Calculated properties

GaInPSb [Pmm2], +2% biaxial strain in the (001) plane, other dimensions held by DFT-PBE (remark: without LO-TO splitting) → highest Γ-point phonon frequency 274 cm^-1
FeCo3 [Cmmm] by EAM (force field) → atomic volume 11.2 A^3/atom
CrVCN [P4/mmm], lattice parameters set to CrTiCN values by DFT-PBEsol → calculated Eg 0.00 eV
Mn6AuGaC2 [P4/mmm], (100)-plane biaxial strain: +1% by optB88-vdW → net magnetic moment μ 1.43 μB per atom
ordered GaAs0.75Sb0.25 [Cm] by PET-OMAD-S (machine-learned potential) → ΔEf -0.25 eV per atom
Ni7Ru [Fm-3m] by DFT-r2SCAN → spin polarization near the Fermi level -65.95 %, largest single-site spin moment (m_max) 1.470 μ_B
wurtzite Si0.5Ge0.5, -2% [1-100] uniaxial strain by PW91 → atomic volume 21.8 A^3/atom
1T-HfS2 [P-3m1], -1% biaxial strain in the (0001) plane by PBE+D3(BJ) → atomic volume 21.2 A^3/atom
HfVW2Si4 [Pmm2] by DFT-r2SCAN → ΔEf -0.13 eV per atom
rock salt AgF by DFT-PBE → lattice parameter a 5.014 Å, density ρ 6.683 g/cm³, average nearest-neighbour interatomic distance 2.507 Å [experiment: a = 4.92 Å (rocksalt, 298 K), density 7.076 g/cm³ (293 K)]
InGa2ScN4 [P3m1], +0.5% uniaxial strain along [0001] by DFT-r2SCAN → calculated minimum direct energy gap 1.503 eV
NbZrCN [P4/mmm] by DFT-PBEsol → elastic Debye temperature θD 722.2 K